| Formula | Space group | Case | Theory | Result | measured |
|---|---|---|---|---|---|
| monoclinic Bi2Ge2S5 | Pm, #6 | - | r²SCAN+rVV10 | formation energy -0.35 eV per atom | - |
| perovskite BaZrS3 | - | - | r²SCAN | calculated density 4.35 g/cm^3; energy above the lowest-energy combination of other phases -25 meV per atom; E_coh per atom 5.46 eV per atom | - |
| monoclinic SiP2N4S | P21, #4 | - | r²SCAN | average volume per atom 13.1 Å3/atom | - |
| Li5CaF7 | Cmcm | - | HSE | calculated band gap 9.32 eV | - |
| Fe8Pd9Pt9 | P4/m | - | r²SCAN | modulus of rigidity 72 GPa; Young's modulus 194 GPa | - |
| hexagonal Y3N | P63/mcm, #193 | - | r²SCAN | calculated density 4.66 g/cm^3; energy above the lowest-energy combination of other phases 105 meV per atom; E_coh per atom 5.16 eV per atom; DOS at the Fermi level 0.51 per eV per atom | - |
| LaNb2O6 | Pnma | double counting: following, bands: pbesol, kelvin: 600 | PBEsol+DMFT at 600 K, paramagnetic | gap in the paramagnetic DMFT spectral function 0.0 eV; DMFT quasiparticle mass enhancement m*/m_b 1.25; Sommerfeld constant per formula unit calculated within DMFT 10.2 mJ/(mol K²); maximum persistent local moment μ_loc (one Cartesian component, paramagnetic DMFT) 0.18 Bohr magnetons; maximum root-mean-square z component of the instantaneous local moment in DMFT 1.41 Bohr magnetons | - |
| AgCo2InTe6 | P1 | - | r²SCAN+rVV10 | formation energy -0.18 eV per atom | - |
| orthorhombic LaV3O6 | Cmcm, #63 | - | r²SCAN+U | total magnetic moment per atom 0.00 μB/atom | - |
| MnO | P-6m2 | - | r²SCAN+U | magnetisation μ₀M with spins free to rotate 0.00 T; net moment per magnetic atom from an unconstrained noncollinear calculation 0.00 Bohr magnetons | - |
| monoclinic AgSbS2 | C2/c, #15 | - | r²SCAN | modulus of rigidity 14 GPa; Young's modulus 39 GPa | - |
| rhombohedral Mn3CoIr24 | R-3m, #166 | - | r²SCAN | average volume per atom 14.0 Å3/atom | - |
| orthorhombic Pt3C | Pnma, #62 | - | r²SCAN | average volume per atom 14.0 Å3/atom | - |
| tetragonal MnIrGa | I-4m2, #119 | - | r²SCAN | average volume per atom 16.9 Å3/atom | - |
| tetragonal Mn5BeB2(103) surface | I4/mcm, #140 | - | r²SCAN | surface energy per unit area 2.43 J m-2 | - |
| monoclinic Cu2Sn3SiN4 | P21, #4 | - | r²SCAN+rVV10 | calculated density 5.20 g/cm^3; energy above the lowest-energy combination of other phases 124 meV per atom; E_coh per atom 4.47 eV per atom; DOS at the Fermi level 0.18 per eV per atom | - |
| Y3MnO6 | Ibca | - | r²SCAN+U | formation energy -3.42 eV per atom | - |
| tetragonal In2SbAs | P-4m2, #115 | - | r²SCAN+rVV10 | modulus of rigidity 25 GPa; Young's modulus 64 GPa | - |
| orthorhombic Ti3Mn5Al | Ama2, #40 | - | r²SCAN | average volume per atom 14.7 Å3/atom | - |
| rhombohedral Co2O3 | R-3c, #167 | - | r²SCAN+U | calculated density 6.49 g/cm^3 | Co2O3 (phase not stated): density 5.18 g/cm³ (given as specific gravity) |
| monoclinic In5W8O20 | P21/c, #14 | - | r²SCAN | average volume per atom 13.3 Å3/atom | - |
| orthorhombic CaLaNi | Cmcm, #63 | - | r²SCAN | average volume per atom 29.5 Å3/atom | - |
| CuAu3Te4 | C2/m | - | r²SCAN+rVV10 | calculated density 10.32 g/cm^3; energy above the lowest-energy combination of other phases 169 meV per atom; E_coh per atom 3.11 eV per atom; DOS at the Fermi level 0.49 per eV per atom | - |
| triclinic BeMoSiO6 | P1, #1 | - | HSE | calculated band gap 4.34 eV | - |
| rhombohedral KHf2V3O12 | R-3c, #167 | - | r²SCAN+rVV10 | compression modulus 91 GPa | - |
| triclinic Ni3InIO8 | P-1, #2 | - | r²SCAN+U | largest local moment 1.67 Bohr magnetons; volume magnetization μ_0M 0.00 T | - |
| monoclinic AgVNO5 | P21/m, #11 | - | r²SCAN+U+rVV10 | average volume per atom 12.5 Å3/atom | - |
| monoclinic MnAlF7 | C2, #5 | - | r²SCAN+U | modulus of rigidity 45 GPa; Young's modulus 106 GPa | - |
| monoclinic Li5N | C2/c, #15 | - | PET-MAD, harmonic, on a structure that the potential relaxed and DFT didn't | lowest zone-center optical phonon frequency (MLIP, imaginary shown as negative) 120 cm⁻¹; highest zone-centre mode wavenumber from an ML force field neglecting LO/TO splitting 611 cm⁻¹; lowest phonon frequency at cell-doubling wavevectors from a machine-learning potential (negative if imaginary) 69 cm⁻¹; largest imaginary phonon frequency from a machine-learning potential (given as negative, 0 if none) 0 cm⁻¹; highest phonon frequency from a machine-learned interatomic potential 611 cm⁻¹; average phonon frequency from a machine-learning interatomic potential 343 cm⁻¹ | - |
| monoclinic Sr5PtC2S2 | Cm, #8 | - | r²SCAN | formation energy -1.18 eV per atom | - |
| Sc4Mn | C2/m | - | r²SCAN | modulus of rigidity 29 GPa; Young's modulus 74 GPa | - |
| orthorhombic MgBeH4 | Pnma, #62 | - | HSE | calculated band gap 5.98 eV | - |